compound	theory	remark	result
Zr₅Si₃(10-10) (P6₃/mcm) covered by Al(110) (Fm-3m)	r2SCAN+rVV10	-	work of separation per unit area 3.20 J m⁻²; minimum distance across the interface d_min 2.53 Å; contact potential difference Φ(Al) − Φ(Zr₅Si₃) 0.567 eV
Pm-3m LaZn(100) on I-42d CdSnP2(100)	r2SCAN+rVV10	this method failed a lab check: work of separation	work of separation per unit area 2.36 J m⁻²
MoO₃(100) (Pnma) covered by PbS(100) (Fm-3m)	r2SCAN+rVV10	-	work of separation per unit area 0.364 J m⁻²; minimum distance across the interface d_min 2.74 Å; interface dipole potential step ΔV -2.03 eV
ScAlN₂(110) (Pmc2₁) [wurtzite (10-10)] covered by GaAs(110) (F-43m)	r2SCAN+rVV10	-	work of separation per unit area 1.06 J m⁻²; minimum distance across the interface d_min 1.92 Å; interface dipole potential step ΔV 1.80 eV
CsPbCl₃(100) (Pm-3m) covered by TlSbTe₂(10-14) (R-3m), coincidence cell 2	r2SCAN+rVV10	-	work of separation per unit area 0.365 J m⁻²; minimum distance across the interface d_min 3.34 Å; interface dipole potential step ΔV 0.310 eV
La₂O₃(0001) (P-3m1) covered by Sc₂O₂S(0001) (P6₃/mmc), coincidence cell 3	r2SCAN+rVV10	-	work of separation per unit area 0.799 J m⁻²; minimum distance across the interface d_min 2.03 Å; interface dipole potential step ΔV 0.797 eV
MgF₂(100) (P4₂/mnm) covered by Ba₂ZrO₄(001) (I4/mmm), coincidence cell 2	r2SCAN+rVV10	-	work of separation per unit area 0.437 J m⁻²; minimum distance across the interface d_min 2.00 Å; interface dipole potential step ΔV -2.62 eV
Li₂CN₂(100) (I4/mmm) covered by Nb₅Se₄(110) (I4/m)	r2SCAN+rVV10	this method failed a lab check: work of separation	work of separation per unit area 0.516 J m⁻²
Ge(110) (Fd-3m) covered by Pb₂ZrTiO₆(100) (I4mm) [perovskite (110)], coincidence cell 2	r2SCAN+rVV10	-	work of separation per unit area 1.55 J m⁻²; minimum distance across the interface d_min 1.87 Å; interface dipole potential step ΔV -0.657 eV
film of Mo(110) on ScPO₄(100)	r2SCAN+rVV10	this method failed a lab check: a work of adhesion's change between two substrates	interface separation energy 1.07 J m⁻²; W_ad (capped at 2γ_metal) 1.07 J m⁻²; contact angle θ 133 °
SrTiO₃(100) (Pm-3m) covered by MnPt(001) (P4/mmm)	r2SCAN+rVV10	this method failed a lab check: work of separation	work of separation per unit area 2.25 J m⁻²
Mg(0001) (P6₃/mmc) covered by YGe(001) (Cmcm)	r2SCAN+rVV10	-	work of separation per unit area 1.36 J m⁻²; minimum distance across the interface d_min 2.70 Å; contact potential difference Φ(YGe) − Φ(Mg) -0.643 eV
film of W(110) on MgO(110)	r2SCAN+rVV10	this method failed a lab check: a work of adhesion's change between two substrates	interface separation energy 2.06 J m⁻²; W_ad (capped at 2γ_metal) 2.06 J m⁻²; contact angle θ 118 °
MoS₂(0001) (P6₃/mmc) covered by YSi₂(10-11) (P6/mmm)	r2SCAN+rVV10	this method failed a lab check: work of separation	work of separation per unit area 0.458 J m⁻²
YNiSb(110) (F-43m) covered by AuSn₄(010) (Ccce), coincidence cell 2	r2SCAN+rVV10	this method failed a lab check: work of separation	work of separation per unit area 1.41 J m⁻²
Ho₂O₃(110) (Ia-3) covered by CoSi₂(110) (Fm-3m)	r2SCAN+rVV10	this method failed a lab check: work of separation	work of separation per unit area 1.57 J m⁻²
Ge(100) (Fd-3m) covered by SrAs(10-10) (P-62m)	r2SCAN+rVV10	-	work of separation per unit area 1.62 J m⁻²; minimum distance across the interface d_min 2.47 Å; interface dipole potential step ΔV -1.78 eV
Ca₄Sb₂O(001) (I4/mmm) covered by Au(100) (Fm-3m)	r2SCAN+rVV10	this method failed a lab check: work of separation	work of separation per unit area 1.50 J m⁻²
Fm-3m CdF2(110) on Fd-3m Si(110), fit 4	r2SCAN+rVV10	-	work of separation per unit area 1.92 J m⁻²; minimum distance across the interface d_min 1.65 Å; interface dipole potential step ΔV -1.23 eV
Cmc21 Ge2ON2(110) on Pnma GdScO3(110)	r2SCAN+rVV10	-	work of separation per unit area 2.29 J m⁻²; minimum distance across the interface d_min 1.75 Å; interface dipole potential step ΔV 0.924 eV
R-3m RbHoSe2(10-14) on P63/mmc MoTe2(0001), fit 2	r2SCAN+rVV10	-	work of separation per unit area 0.314 J m⁻²; minimum distance across the interface d_min 3.71 Å; interface dipole potential step ΔV -0.344 eV
Hf₃Si₂(110) (P4/mbm) covered by Na(110) (Im-3m)	r2SCAN+rVV10	-	work of separation per unit area 1.63 J m⁻²; minimum distance across the interface d_min 3.01 Å; contact potential difference Φ(Na) − Φ(Hf₃Si₂) -1.46 eV
ScNbO₄(110) (P2/c) covered by GaSb(110) (F-43m)	r2SCAN+rVV10	-	work of separation per unit area 0.429 J m⁻²; minimum distance across the interface d_min 1.89 Å; interface dipole potential step ΔV 0.654 eV
film of In(101) on KBr(001)	r2SCAN+rVV10	this method failed a lab check: a work of adhesion's change between two substrates	interface separation energy 0.280 J m⁻²; W_ad (capped at 2γ_metal) 0.276 J m⁻²; contact angle θ 118 °